First-principles data

Rb2NaGaI4 (space group P2/m) was studied in PBEsol, where its Debye temperature (elastic) equals 127.3 K.
KGaS2 (space group C2/c) was studied in TPSSh, where its computed band gap E$_g$ equals 4.2 eV.
K2RbGd3S6 (space group C2/m) was studied in r2SCAN, where its formation energy from the elements equals -2.2 eV/atom.
monoclinic Rb$_3$TaTeSePo$_2$ (space group #8) was studied in PBEsol, where its V/N equals 41 Å^3/atom.
Sr2Pd2Mn2SiGe3 (space group C2) was studied in HSE06 (remark: doubtful), where its max. Γ phonon freq. (computed cell) equals 293.2 cm^-1 and its ΔE$_{mix}$ vs. I-4m2 SrPdMnGe$_2$ and I-4m2 SrPdMnSi$_2$ equals -0.975 meV atom⁻¹.
trigonal In$_3$As$_2$Sb (space group #156) was studied in LDA (remark: doubtful: it includes the strain energy of another functional's geometry), where its formation energy from the elements equals -0.1 eV/atom.
Within r2SCAN, rhombohedral WCu$_5$ (space group #155) is found to have a formation energy from the elements of 0.4 eV/atom.
Within r2SCAN, hexagonal Sc$_4$InN$_2$S (space group #187) (remark: doubtful) is found to have a ρ(300 K) of 28 μΩ-cm.
Within AM05, VPd (space group Pmma) (-0.75% uniaxial strain along [100]) is found to have a D(E) averaged from about 0.2 eV below to about 0.2 eV above E$_F$ of 1.210 states/eV per atom, a mean magnitude of the group velocity on the Fermi surface of 2.735 10⁵ m/s, a total energy per atom referenced to zero strain of 0.722 meV atom⁻¹ and a uniaxial tensile stress (negative in compression) of -2.270 GPa.
hexagonal V$_2$GeN (space group #194) was studied in HSE06 (remark: without LO-TO splitting), where its top zone-centre optical mode equals 616 cm^-1.
orthorhombic Ca$_2$MgO$_3$ (space group #71) (at 3 GPa) was studied in r2SCAN (remark: without LO-TO splitting), where its top zone-centre optical mode equals 492 cm^-1.
Within B3LYP, Mg4BiAsN6 (space group Cm) is found to have a computed direct band gap of 2.829 eV.
Within MACE-MPA-0 (machine-learned potential), monoclinic MoAu$_5$ (space group #10) is found to have a max. Γ phonon freq. (computed cell) of 148.7 cm^-1.
Within r2SCAN, B20 RuGe is found to have a V/N of 14 Å^3/atom.
Within DD-RSH-CAM, rock-salt ZnO (-1.5% uniaxial strain along [001]) is found to have a computed band gap E$_g$ of 3.7 eV. In experiments on unstrained ZnO (P63mc), the band gap is 3.37 eV (300 K).
Within r2SCAN, delafossite ScCuO$_2$ (space group #166) (-2.4% uniaxial strain along [1-100]) is found to have a total energy per atom referenced to zero strain of 4.341 meV atom⁻¹ and a uniaxial tensile stress (negative in compression) of -4.551 GPa.